We ran BLYP on the MgCdTe2 (010) surface in Cm, #8 (11.4 Å film) (remark: doubtful: it includes the strain energy of another functional's geometry) and found that its surface energy is 0.24 J/m². We ran r²SCAN on In2Ga5P7 in Cm, #8 and found that its length of lattice vector a is 13.08 angstrom, its b is 3.938 angstrom and its lattice constant c is 11.86 angstrom. When the TiCo3 (0001) surface in P63/mmc, #194 (10.3 Å film) is calculated with r2SCAN+rVV10 (remark: doubtful), the DOS within ~0.2 eV of EF is 0.825 states/eV per atom, the spin polarization near EF is -72.71 % and the largest local spin magnetic moment μ_spin is 1.583 Bohr magnetons. We ran revTPSS on AgBO2 in I-42d, #122 and found that its me* is 0.46 m_e. When a neutral As vacancy (site 2 of 2) in In3AlP3As in Cm (32-atom cell) is calculated with HSE, the theoretical widest DOS gap near the Fermi level EF is 0.817 eV and the theoretical E_LUMO − E_HOMO is 0.000 eV. We ran HSEsol on a slab cut parallel to the (100) plane of RuRh8 (about 8 Å thick ({110} on the underlying cubic axes), with Co for the outermost Rh) (remark: doubtful) and found that its DOS within ~0.2 eV of EF is 0.495 states/eV per atom. When the Ta6Ru5Rh (100) surface in C2/m, #12 (12.5 Å film) is calculated with HSE, the theoretical bandgap energy is 0.00 eV. We ran AM05 on Na substituting for Ti in geikielite (MgTiO3) in R-3 (1 in 8) (remark: doubtful: it includes the strain energy of another functional's geometry) and found that its ΔE_sub is 11.19 eV. When the (110) surface of MgTaRh2 in P4/mmm (6.4 Å film) is calculated with rev-vdW-DF2, the DOS within ~0.2 eV of EF is 0.819 states/eV per atom. We ran GGA-PBEsol on Re replacing Ta in TaMoN in P4/nmm, #129 (1 in 8) and found that its DOS within ~0.4 eV of EF is 0.330 states/eV per atom. We ran MACE-MPA-0 (machine-learned potential) on Sr4SiGeO8 in Cmmm, #65 and found that its atomic volume is 12.9 Å³ per atom. When the Ba2CaAu (11-20) surface in R3m, #160 (6.7 Å film) is calculated with HSE, the theoretical bandgap energy is 0.00 eV. We ran r²SCAN on Ga2BP3 in P3m1, #156 and found that its enthalpy of formation is -0.28 eV atom⁻¹. When neutral Se on the S site (next to 1 Ta and 2 W) in TaW3S4Se4 in Pmm2, #25 (24-atom cell) is calculated with MS0, the DOS within ~0.4 eV of EF is 0.266 states/eV per atom. When SrY2F8 in C2, #5 is calculated with r2SCAN+SOC (remark: doubtful: it includes the strain energy of another functional's geometry), the enthalpy of formation is -4.38 eV atom⁻¹. We ran DD-PBE0 on MgZn6O7 in Cm and found that its theoretical widest DOS gap near the Fermi level EF is 3.330 eV and its theoretical E_LUMO − E_HOMO is 3.330 eV. We ran DFT-LDA on the neutral Cu vacancy in a sheet of CuAsO2 (32-atom cell, from the pure elements) (remark: doubtful: it includes the strain energy of another functional's geometry) and found that its E_form is 0.52 eV. When Ba4N2HI in R-3m, #166 is calculated with HSE, the theoretical widest DOS gap near the Fermi level EF is 2.004 eV and the theoretical E_LUMO − E_HOMO is 2.004 eV. When the neutral Zr vacancy (site 1 of 2) in Hf3Zr2S9Se in P3m1, #156 (45-atom cell) is calculated with r2SCAN0, the theoretical widest DOS gap near the Fermi level EF is 2.092 eV and the theoretical E_LUMO − E_HOMO is 2.092 eV. When Zn replacing Sb (3-fold site) in Sb2AsS2 in C2/m, #12 (1 in 12) is calculated with r2SCAN+rVV10, the ΔE_sub is 0.69 eV. We ran OFR2 on Hg replacing Al (site 3 of 3) in Sc2InAl3N6 in Pmm2, #25 (1 in 12) and found that its theoretical E_LUMO − E_HOMO is 0.098 eV. We ran r²SCAN on In replacing Zn (site 2 of 2) in BeHgZn2Te4 in I-4, #82 (1 in 10) and found that its length of lattice vector a is 6.145 angstrom, its lattice constant c is 12.30 angstrom, its avg. dopant–NN distance (4 neighbors) is 2.860 angstrom and its relative change in mean atomic volume is 2.046 %. We ran HSE on Br substituting for S (site 2 of 3) in AlPS3Se in P1 (1 in 18) and found that its ΔE_sub is 0.67 eV. When the neutral Ca self-interstitial in Ca3TlN in Pm-3m, #221 (40-atom cell, from the pure elements) is calculated with HSE (remark: doubtful: it includes the strain energy of another functional's geometry), the E_form is 2.35 eV.